Q: What does r2SCAN give for the (110) C15 TaV$_{2}$ surface?
A: The surface energy is 2.90 J/m2.

Q: What does r2SCAN give for the (211) B2 ScIr surface?
A: The surface energy is 2.27 J/m2.

Task: estimate the r2SCAN result for the (11-20) surface of ZrMoP [P-62m].
Answer: surface energy 2.51 J/m2

Task: estimate the r2SCAN+rVV10 result for the (331) NbTc$_{2}$Sb surface [Fm$\bar{3}$m].
Answer: surface energy 2.63 J/m2

Q: What does r2SCAN give for the (100) NbMoIr$_{2}$ surface [Pmm2]?
A: The surface energy is 2.49 J/m2.

Q: What does r2SCAN give for the (111) LuNbOs$_{2}$ surface [Fm$\bar{3}$m]?
A: The surface energy is 2.78 J/m2.

Q: What does r2SCAN give for the (20$\bar{2}$1) ScAgSn surface [P$\bar{6}$2m]?
A: The surface energy is 1.09 J/m2.

Q: What does r2SCAN give for the (101) Cu$_{2}$InGaTe$_{4}$ surface [I$\bar{4}$]?
A: The surface energy is 0.40 J/m2.

Task: estimate the r2SCAN result for the (111) Ti$_{2}$ReNi surface [Fm$\bar{3}$m] (another termination).
Answer: surface energy 2.59 J/m2

Q: What does r2SCAN give for the (130) Sr$_{2}$TiO$_{4}$ surface [Pnma]?
A: The surface energy is 0.94 J/m2.

Task: estimate the r2SCAN+rVV10 result for the (111) Heusler YPd$_{2}$Sb surface.
Answer: surface energy 1.30 J/m2

Q: What does r2SCAN give for the (112) Mg$_{2}$TiO$_{4}$ surface [Pnma]?
A: The surface energy is 1.42 J/m2.

Q: What does r2SCAN give for the (010) surface of ZrPd [Cmcm]?
A: The surface energy is 1.62 J/m2.

Q: What does r2SCAN give for the (210) surface of B2 TiZn [Pm-3m]?
A: The surface energy is 2.22 J/m2.

Q: What does PBE give for the (101) TiIr surface [P4/mmm]?
A: The surface energy is 1.73 J/m2.

Task: estimate the r2SCAN result for the (001) ScZr$_{2}$Sb surface [P4$_{2}$/mmc].
Answer: surface energy 1.34 J/m2